Relaxed structures from a DFT study of an Al vacancy near the interface of Si3N4 on the polar faces of Al0.25Ga0.75N

They can include metastable forms and reference structures, such as a clean host or a free molecule. Learned potentials proposed many of the starting structures, and made any amorphous part.

A periodic cell (Al39Ga110H42N292Si100, charge +3), relaxed in HSE06:
583
Lattice="11.0371 11.4701 0 -11.9201 11.4701 0 -0.3003 -0.2072 23.7841" pbc="T T T"
H -4.203 10.308 0.018
H 7.253 10.37 0.012
N 0.029 6.635 0.529
N -1.734 12.674 0.483
N 9.745 12.684 0.468
N -0.405 18.122 0.526
N -2.314 4.414 0.674
N -2.751 15.893 0.7
N -5.854 16.509 0.749
N 0.741 3.527 0.829
N 2.109 8.911 0.842
N -0.926 9.683 0.823
N -7.182 11.08 0.766
N 4.291 11.086 0.772
N -4.943 13.454 0.836
N 6.532 13.468 0.811
N -8.098 14.192 0.825
N 3.37 14.194 0.844
N 0.295 15.001 0.844
N 5.635 16.504 0.767
N 1.672 20.378 0.835
N -1.367 21.172 0.81
N -3.186 7.372 0.914
N -6.251 8.038 0.913
N 5.227 8.056 0.906
N -3.631 18.879 0.894
N 3.081 5.813 0.977
N -4.022 10.418 1.004
N 7.454 10.446 0.998
N -10.293 11.896 0.957
N 1.173 11.903 1.013
N 2.64 17.262 1.003
Ga -3.18 13.942 1.152
Ga 8.29 13.978 1.232
Al 0.392 1.687 1.346
Ga -1.351 7.853 1.318
Al -2.241 10.959 1.306
Al 9.239 10.989 1.302
Ga -1.789 19.357 1.31
Ga 2.559 4.095 1.444
Ga -0.538 4.875 1.384
Ga -3.656 5.573 1.436
Al 4.743 6.286 1.436
Ga 1.767 7.061 1.363
Al 0.823 10.191 1.422
Ga -5.401 11.73 1.409
Ga 6.078 11.765 1.421
Ga -8.567 12.368 1.422
Ga 2.917 12.372 1.436
Al -0.054 13.169 1.373
Ga -6.258 14.674 1.377
Ga 5.228 14.676 1.399
Ga -0.934 16.392 1.353
Ga -4.127 17.095 1.361
Ga 1.344 18.537 1.378
Al 0.388 21.669 1.413
Ga -4.506 8.623 1.535
Ga 6.965 8.665 1.523
Ga -7.589 9.332 1.484
Ga 3.883 9.342 1.489
Ga 2.115 15.556 1.487
Al 4.31 17.736 1.459
N -2.262 10.933 3.233
N 9.213 10.954 3.222
N 8.331 13.996 3.248
N 0.345 1.764 3.266
N -0.526 4.849 3.301
N -1.389 7.838 3.284
N 0.848 10.077 3.334
N -0.104 13.259 3.319
N -3.144 13.973 3.278
N -0.974 16.351 3.312
N -4.115 17.044 3.347
N -1.837 19.335 3.264
N 0.409 21.554 3.324
N 2.564 4.055 3.396
N -3.669 5.548 3.364
N 4.82 6.34 3.365
N 1.719 7.119 3.365
N -4.542 8.611 3.447
N 6.933 8.632 3.438
N -7.589 9.325 3.411
N 3.885 9.331 3.418
N -5.404 11.671 3.367
N 6.067 11.689 3.37
N -8.434 12.431 3.374
N 3.04 12.436 3.392
N -6.27 14.799 3.351
N 5.185 14.802 3.366
N 4.366 17.8 3.384
N 1.283 18.594 3.36
N 2.065 15.523 3.469
Ga -2.741 15.775 3.527
Ga -2.288 4.292 3.943
Al 3.023 5.832 3.887
Ga -0.938 9.629 3.917
Ga 7.445 10.462 3.948
Ga -10.248 11.926 3.901
Ga 1.242 11.916 3.892
Ga -1.826 12.685 3.927
Ga 9.641 12.729 3.93
Ga -4.959 13.475 3.884
Ga 6.539 13.499 3.918
Al -5.86 16.531 3.939
Al 2.576 17.312 3.919
Ga -3.589 18.861 3.933
Ga -1.386 21.143 3.921
Ga 0.789 3.524 3.954
Ga -0.045 6.604 3.981
Ga -3.159 7.336 3.968
Al -6.277 8.08 4.007
Al 5.204 8.093 3.997
Al 2.131 8.852 3.989
Ga -4.041 10.422 3.955
Ga -7.155 11.14 4.018
Ga 4.335 11.152 4.032
Ga -8.039 14.227 3.975
Ga 3.435 14.232 4.003
Ga 0.286 15.03 4.008
Al 5.632 16.532 3.976
Ga -0.485 18.141 4.044
Al 1.688 20.333 3.994
N 2.986 5.836 5.827
N -5.825 16.505 5.836
N -1.396 1.254 5.886
N 0.772 3.546 5.911
N -2.235 4.308 5.895
N -0.034 6.548 5.934
N -3.148 7.357 5.908
N -6.292 8.13 5.89
N 5.192 8.132 5.886
N 2.168 8.84 5.894
N -9.292 8.889 5.895
N -0.931 9.619 5.874
N -4.064 10.448 5.918
N 7.413 10.489 5.907
N -10.233 11.945 5.881
N 1.26 11.911 5.883
N -1.81 12.636 5.892
N -4.954 13.416 5.88
N 6.526 13.444 5.896
N -8.022 14.223 5.922
N 5.651 16.517 5.864
N 2.538 17.318 5.86
N -0.441 18.214 5.906
N -3.589 18.879 5.882
N -1.41 21.178 5.873
N -7.125 11.134 5.973
N 4.361 11.134 5.987
N 3.406 14.232 5.951
N 0.199 15.036 6.117
Ga 0.374 1.744 6.548
Ga -2.731 2.514 6.507
Ga 2.556 4.045 6.514
Al -0.502 4.795 6.518
Ga -3.613 5.555 6.496
Ga -6.711 6.327 6.514
Ga 4.706 6.346 6.508
Al 1.71 7.084 6.483
Ga -1.368 7.84 6.532
Ga -4.511 8.622 6.502
Ga 6.951 8.722 6.494
Al -7.583 9.37 6.515
Al 3.888 9.37 6.521
Ga 0.841 10.108 6.549
Ga -10.654 10.155 6.523
Ga 9.203 10.954 6.534
Al -5.414 11.632 6.526
Al 6.095 11.706 6.528
Ga -6.274 14.72 6.541
Ga 5.214 14.738 6.534
Al 1.254 18.598 6.455
Ga -1.766 19.371 6.493
Ga -2.269 10.807 6.55
Ga -8.483 12.435 6.555
Ga 3.016 12.431 6.577
Ga -0.057 13.055 6.617
Ga -3.246 13.572 6.615
Ga 2.154 15.57 6.586
Ga -4.321 17.321 6.571
N -0.912 15.553 6.755
N -0.897 15.748 8.002
N -2.722 2.507 8.449
N -0.485 4.783 8.414
N -3.651 5.551 8.431
N 1.735 7.077 8.373
N -4.528 8.618 8.445
N 6.954 8.623 8.435
N -7.534 9.335 8.408
N 3.93 9.318 8.409
N -5.378 11.676 8.425
N 6.097 11.685 8.434
N -3.177 13.909 8.449
N -4.071 17.02 8.396
N 1.325 18.575 8.37
N 0.417 1.7 8.521
N 2.616 4.002 8.474
N -6.648 6.314 8.476
N 4.843 6.305 8.458
N -1.369 7.894 8.471
N -10.629 10.192 8.513
N 0.855 10.153 8.518
N -2.264 10.884 8.492
N 9.201 10.934 8.489
N -8.491 12.469 8.519
N 2.988 12.458 8.537
N -0.005 13.079 8.547
N -6.282 14.747 8.485
N 5.203 14.749 8.491
N 2.224 15.474 8.516
N -1.826 19.419 8.455
Ga -2.752 15.723 8.933
Ga -2.277 4.311 9.03
Ga -0.033 6.587 9.028
Ga -3.16 7.347 9.02
Al -6.245 8.085 9.035
Al 5.227 8.086 9.03
Ga -3.59 18.869 9.033
Ga -1.392 1.255 9.111
Ga 0.842 3.513 9.131
Al -5.363 5.029 9.057
Ga 3.019 5.801 9.095
Ga 2.167 8.827 9.116
Ga -9.281 8.908 9.113
Ga -4.054 10.386 9.098
Ga 7.428 10.422 9.094
Ga -7.168 11.135 9.072
Ga 4.325 11.119 9.074
Ga -4.985 13.439 9.125
Ga 6.552 13.468 9.097
Al -8.033 14.222 9.108
Al 3.505 14.203 9.126
Ga 0.543 14.846 9.148
Al -5.834 16.484 9.067
Ga 2.61 17.292 9.12
Ga -0.385 18.402 9.073
Ga -0.908 9.658 9.207
Al -10.201 11.931 9.163
Al 1.314 11.852 9.197
Ga -1.81 12.637 9.153
Ga -1.364 21.239 9.203
N -2.678 15.771 10.841
N -5.345 4.992 10.948
N -0.008 6.631 10.947
N -3.131 7.375 10.924
N -6.263 8.08 10.918
N 5.221 8.072 10.91
N -5.769 16.459 10.938
N -0.449 18.105 10.919
N -3.567 18.845 10.918
N -2.277 4.31 10.951
N 2.98 5.832 11.035
N -7.206 11.045 11.005
N 4.275 11.033 11.01
N -8.004 14.232 11.001
N 3.475 14.218 11.016
N 2.533 17.306 11.05
N -1.406 1.293 11.051
N 0.829 3.491 11.124
N -9.293 8.804 11.072
N 2.188 8.791 11.077
N -4.043 10.405 11.051
N 7.437 10.403 11.051
N -10.228 11.917 11.081
N 1.256 11.898 11.101
N -1.842 12.744 11.06
N -4.873 13.447 11.063
N 6.604 13.443 11.063
N 0.393 14.948 11.092
N -0.915 9.742 11.215
N -1.359 21.228 11.209
Ga -0.505 4.857 11.534
Ga -0.93 16.319 11.501
Al 0.359 1.705 11.649
Al -2.686 2.579 11.582
Ga -3.609 5.613 11.589
Ga -6.676 6.268 11.573
Ga 4.792 6.264 11.566
Ga -1.375 7.882 11.611
Ga -4.489 8.583 11.573
Ga 6.981 8.594 11.573
Al -7.54 9.262 11.614
Al 3.933 9.251 11.61
Ga -5.45 11.624 11.608
Ga 6.03 11.635 11.605
Al -3.117 14.039 11.555
Ga 5.244 14.692 11.649
Ga -4.038 17.081 11.561
Ga -1.829 19.387 11.618
Al 1.676 7.059 11.683
Ga -8.444 12.433 11.71
Ga 3.046 12.416 11.728
Al -0.073 13.15 11.656
Ga -6.248 14.691 11.654
Al 1.258 18.541 11.691
Ga 2.607 4.051 11.79
Ga -2.345 11 11.787
Ga 9.128 11.039 11.778
Ga 2.195 15.518 11.796
Ga -10.524 10.122 11.88
Ga 0.951 10.09 11.889
H 0.245 1.492 13.223
H -0.189 12.992 13.229
H -8.226 12.583 13.286
H 3.242 12.573 13.302
N -2.955 14.418 13.348
N -2.532 2.944 13.384
N 6.981 8.257 13.446
N -5.817 11.494 13.433
N 5.663 11.499 13.433
N -1.104 16.659 13.416
N -0.678 5.193 13.456
N -3.398 5.764 13.498
N -6.463 6.102 13.463
N 5.026 6.091 13.453
N 1.392 7.15 13.549
N -1.487 7.807 13.498
N -4.498 8.273 13.454
N -3.82 17.224 13.461
N 0.951 18.627 13.542
N -1.927 19.27 13.492
N -7.419 8.687 13.554
N 4.061 8.677 13.553
N 2.953 4.279 13.659
N -6.34 14.607 13.732
N 5.14 14.607 13.741
N 2.516 15.749 13.661
N -9.906 9.83 13.809
N 1.578 9.825 13.815
N -2.885 11.468 13.8
N 8.588 11.471 13.806
H -0.016 4.528 13.884
Si -2.322 4.563 13.936
H 4.266 9.607 13.95
Si -2.747 16.029 13.914
H -0.442 15.994 13.853
Si -3.082 7.405 14.014
Si 5.488 7.604 14.047
H -7.214 9.618 13.951
H -5.374 14.868 13.955
H 6.11 14.863 13.958
Si -3.526 18.868 14.006
Si -0.214 6.833 14.121
Si -5.987 7.612 14.051
Si -0.65 18.303 14.115
Si -7.37 16.119 14.223
Si 4.118 16.121 14.227
H 0.457 2.646 14.312
Si 2.383 8.337 14.32
H 0.025 14.12 14.312
Si 1.945 19.819 14.32
H -2.146 10.983 14.366
H 9.328 10.985 14.366
Si -4.51 11.194 14.494
Si 6.965 11.195 14.497
Si -6.294 12.824 14.468
Si 5.186 12.825 14.475
Si -3.061 13.201 14.549
Si 8.411 13.2 14.573
N 0.559 3.39 15.01
N 0.121 14.874 14.999
Si 2.177 3.907 15.13
Si -10.577 10.606 15.109
Si 0.906 10.605 15.111
N -4.635 12.868 15.139
Si 1.742 15.378 15.132
N 6.836 12.858 15.161
N -10.384 12.276 15.377
N 1.094 12.278 15.374
N -0.799 10.654 15.523
N -1.243 22.125 15.524
N -2.271 4.312 15.6
N -2.702 15.786 15.576
N -3.015 7.854 15.716
N -1.803 13.313 15.745
N -8.541 14.218 15.705
N 2.936 14.217 15.709
N -3.46 19.31 15.707
N -1.367 1.839 15.766
N -5.79 7.661 15.757
N 5.688 7.654 15.753
N -4.884 10.185 15.791
N 6.593 10.177 15.789
N 4.227 11.95 15.774
N -7.248 11.953 15.771
N -0.388 6.786 15.869
N -7.216 16.311 15.95
N -0.831 18.247 15.858
Si -0.855 3.46 16.031
N -8.67 8.048 16.003
N 2.809 8.047 16.007
Si -1.291 14.931 16.022
N 4.262 16.31 15.954
Si -0.088 0.81 16.137
Si -0.529 12.279 16.131
Si -8.889 12.658 16.143
Si 2.59 12.656 16.146
H -2.441 5.098 16.212
H -2.889 16.567 16.189
N 1.946 5.256 16.254
Si -4.442 8.593 16.295
Si 7.034 8.587 16.292
N 1.507 16.728 16.253
Si 4.373 7.933 16.75
N -10.198 10.017 16.741
N 1.285 10.023 16.745
Si -2.116 19.045 16.745
Si -1.674 7.58 16.751
Si -7.106 7.935 16.75
Si -6.206 10.871 16.782
Si 5.273 10.868 16.782
Si -7.384 14.821 16.847
H -5.494 13.542 16.941
H 5.979 13.536 16.94
Si 4.095 14.819 16.851
Si 0.49 5.751 17.011
Si 0.051 17.219 17.006
Si 3.437 5.4 17.058
Si -0.367 10.199 17.145
Si 2.998 16.87 17.061
Si -0.811 21.667 17.144
Si -8.971 9.167 17.445
Si 2.509 9.165 17.448
N -7.24 9.583 17.374
N 4.242 9.579 17.377
N -0.409 4.216 17.472
N -0.852 15.684 17.466
N -6.228 13.84 17.587
N 5.248 13.836 17.589
H -4.671 6.056 17.702
H -5.112 17.517 17.694
N -1.181 8.917 17.785
N -9.331 12.833 17.784
N 2.15 12.833 17.789
N -1.626 20.381 17.78
N -0.144 0.311 17.857
N -2.079 6.431 17.945
N -0.587 11.788 17.851
N -2.52 17.896 17.938
N 4.054 6.707 17.954
N -4.401 8.774 18.008
N 7.079 8.768 18.006
N -5.08 11.598 18.034
N 6.399 11.593 18.036
N 3.607 18.181 17.955
N 3.497 4.013 18.063
N 3.052 15.482 18.064
H -9.898 12.1 18.181
H 1.595 12.095 18.193
N 0.602 6.75 18.441
N 0.158 18.219 18.435
H -3.189 13.62 18.548
H 8.306 13.617 18.511
Si -3.992 17.464 18.648
Si -3.55 5.997 18.655
Si -4.113 10.366 18.731
Si 7.365 10.362 18.732
Si -9.247 14.206 18.794
Si 2.232 14.206 18.799
Si -1.419 3.894 18.909
Si -1.858 15.364 18.905
N -1.829 2.212 18.972
Si -6.022 12.755 19.014
Si 5.463 12.754 19.017
N -2.27 13.683 18.975
N -3.125 4.434 19.206
Si -0.912 6.517 19.23
N -9.372 8.85 19.18
N 2.109 8.851 19.184
N -3.565 15.903 19.204
Si -1.354 17.986 19.224
Si -1.117 0.686 19.27
N -2.503 10.677 19.348
N 8.975 10.672 19.348
Si -1.558 12.156 19.263
Si -1.373 9.301 19.484
Si -1.815 20.769 19.481
Si -4.98 8.129 19.569
Si 6.495 8.127 19.568
Si 4.267 6.285 19.674
Si 3.829 17.755 19.676
N 1.306 3.036 19.827
Si 1.6 7.271 19.787
N -6.941 11.406 19.813
N 4.538 11.412 19.82
N 0.859 14.506 19.83
Si 1.16 18.74 19.779
N -0.547 4.983 19.935
N -0.988 16.453 19.933
N -8.098 13.762 19.969
N 3.368 13.771 19.987
N -6.497 16.38 20.039
N 4.976 16.382 20.037
N 2.561 5.867 20.128
N -3.984 6.868 20.104
N -6.587 7.932 20.122
N 4.89 7.929 20.124
N 2.116 17.336 20.126
N -4.428 18.332 20.099
N -1.585 7.78 20.17
N -4.841 9.758 20.171
N 6.636 9.754 20.172
N -5.521 13.956 20.235
N 5.951 13.959 20.234
N -2.029 19.246 20.166
Si -4.379 4.06 20.297
Si -4.82 15.53 20.293
N -0.028 9.896 20.433
Si -9.765 10.067 20.419
Si 1.716 10.068 20.421
N -9.786 11.793 20.356
N 1.695 11.795 20.362
N -0.472 21.361 20.434
Si 1.127 4.664 20.466
Si 0.687 16.135 20.466
Si -6.697 9.742 20.65
Si -8.153 12.203 20.65
Si -7.028 14.837 20.609
Si 4.449 14.842 20.619
Si 4.78 9.744 20.654
Si 3.327 12.209 20.659
Si 1.123 1.603 20.901
Si 0.687 13.075 20.904
H -0.831 22.173 20.949
N -0.494 0.94 20.994
H -0.388 10.703 20.954
N -0.934 12.416 20.994
Si -2.79 7.382 21.319
H 0.145 8.227 21.346
Si -3.236 18.848 21.312
H -0.294 19.699 21.343
N 0.693 7.369 21.4
N 0.25 18.838 21.394
N -8.342 9.892 21.517
N 3.137 9.895 21.521
Si -4.22 10.092 21.766
Si 7.259 10.09 21.768
N -4.142 4.331 22.038
N 7.929 11.744 22.014
N -3.548 11.753 22.008
N -4.581 15.799 22.042
N 0.772 4.833 22.182
N -1.94 6.035 22.212
N -3.277 8.75 22.183
N 8.19 8.735 22.183
H -4.368 12.327 22.224
N 0.327 16.301 22.185
N -2.379 17.502 22.214
N -5.949 10.154 22.256
N 5.528 10.151 22.26
H 7.117 12.303 22.29
N -7.858 12.415 22.33
N 3.615 12.417 22.341
Si -2.112 12.729 22.345
N -7.426 15.117 22.264
N 4.056 15.119 22.276
Si -1.674 1.261 22.364
N 1.657 2.298 22.394
N -1.38 3.04 22.377
H -6.028 6.148 22.399
H 5.451 6.158 22.386
N 1.213 13.764 22.405
N -1.827 14.508 22.397
Si -0.174 6.241 22.483
Si -0.611 17.716 22.476
Si -2.53 4.412 22.683
Si -2.968 15.886 22.679
Si -7.434 10.83 22.795
Si 4.046 10.833 22.802
Si -6.179 16.233 22.766
Si 5.312 16.227 22.791
Si 0.357 3.353 22.887
Si -8.514 13.884 22.885
Si 2.971 13.891 22.9
Si -0.077 14.821 22.894
H 1.877 8.693 23.605
H -1.275 9.454 23.585
H 1.44 20.159 23.599
H -1.707 20.954 23.572
H -3.54 7.327 23.688
H -6.52 7.874 23.678
H 4.952 7.906 23.67
H -3.983 18.874 23.67
